DFT results

According to HSE06-D3(BJ)//r2SCAN+rVV10, the reaction SiH4 → SiH3* + H* (opening one of the surface's Si-Ge bonds) on Si0.5Ge0.5(100)(2×1) at 1 ML H coverage (one H on each dimer atom) (1.22 nm² cell) (remark: not checked against measurements; one random arrangement of the alloy) has an adsorbed-product state energy with respect to the isolated reactants of -0.36 eV.